Er2UO6 (Immm, #71) / hybrid DFT (HSE06) (remark: 4f levels left out) / calculated Eg^dir 3.14 eV / bandgap calculated with spin–orbit coupling (SOC) 2.92 eV / calculated Eg^dir (with SOC) 3.03 eV
RuRhGa2 (P4/mmm) / DFT (r2SCAN) (remark: metallic, and in good metals electrons carry most of the heat) / electronic thermal conductivity from the Wiedemann–Franz law at 300 K 130 W/m-K / bulk/shear modulus ratio 2.10 / compressional wave velocity 5.84 km/s / shear-wave speed cs 3.15 km/s / average elastic wave velocity vm 3.51 km/s / θ_Debye 440 K / minimum lattice thermal conductivity 1.2 W/m-K
Sr2RuTaO6 (Fm-3m, #225) / DFT (r2SCAN) / Ru 4d electron count per atom (filled states) 6.2 / barycentre of the filled part of the Ru 4d band referenced to the Fermi energy -3.09 eV / Ta 5d electron count per atom (filled states) 2.5 / barycentre of the filled part of the Ta 5d band referenced to the Fermi energy -6.12 eV / O 2p electron count per atom (filled states) 5.1 / barycentre of the filled part of the O 2p band referenced to the Fermi energy -4.94 eV
CaAc2ZrO6 (P2_1/c, #14) / DFT (r2SCAN) / O 2p electron count per atom (filled states) 4.9 / DOS-weighted average of E − E_VBM over occupied O 2p states -1.36 eV
BaZn2V2O8 (P-3) / DFT (r2SCAN) / E(VB) − E(VB−1) 0.00 eV
Rb3KNp2Se6 (C2/m, #12) / r2SCAN+rVV10 / m* of holes at 28° from the normal to (001) 2.7 m₀ / hole effective mass along [010] 9.9 m₀ / effective hole mass 6° away from the [10−1] direction 14 m₀
anti-CdI2-type Ta2C / DFT (r2SCAN) / Ta 5d PDOS at EF (states/eV/Ta atom) 0.29 / C 2p PDOS at EF (states/eV/C atom) 0.031
stannite Cu2MnSnSe4 (I-42m, #121), Sn-119 Mossbauer data / DFT (r2SCAN) / Sn isomer shift δ (vs. CaSnO3 or SnO2) 1.92 mm/s / QS(Sn) -0.01 mm/s / Vzz(Sn) 0.08 ×10²¹ V/m² / asymmetry parameter of the electric field gradient at Sn 0.29
Mg2Ir2Si (P4/mbm) / DFT (r2SCAN) / Bader volume averaged over Mg sites 5.8 Å^3 / Bader volume averaged over Ir sites 28.8 Å^3 / Bader volume averaged over Si sites 11.9 Å^3
GdMg2Ag (Fm-3m, #225) / DFT (r2SCAN) / absorption cross section per particle volume (C_abs/V) for a small sphere immersed in water, 400 to 700 nm 20 μm²/μm³ / absorption cross section per particle volume (C_abs/V) for a small sphere immersed in water, 700 to 1350 nm 7.7 μm²/μm³
La2Ir3CuSb4 (P-4m2, #115), Sb-121 Mossbauer data / DFT (r2SCAN) / average isomer shift relative to InSb 2.09 mm/s
Li2Pb3ThTe6 (C2/m, #12) / r2SCAN+rVV10 / Th NQCC (absolute value) 307 MHz / highest Th NQR frequency 89.2 MHz
Mg2CrI6 (C2/m, #12) / r2SCAN+U+rVV10 / ΔE_hull 5 meV atom⁻¹ / crystallographic density Dx 4.68 g/cm³ / heat of formation with spin-orbit effects included -0.982 eV per atom
GeP (Cmc2_1, #36) / r2SCAN+rVV10 / average QTAIM charge of Ge 0.51 e / average QTAIM charge of P -0.51 e
Y2(CO3)2(C2O4)·2H2O (Cmcm, #63) / r2SCAN+rVV10 shifted to the HSE06 gap / lowest photon energy with direct absorption coefficient α_dir ≥ 1 μm⁻¹ 5.94 eV / calculated excess of the optical onset over the energy gap 0.53 eV / lowest photon energy with direct absorption coefficient α_dir ≥ 10 μm⁻¹ 6.59 eV / α_dir(589 nm) 0.00 per μm / photovoltaic efficiency limit of a 0.5 μm film from direct optical transitions 0.0 %
Hf2ZrRu5B2 (P4/mbm, #127) / DFT (r2SCAN) / density of states at the Fermi level 0.58 per eV per atom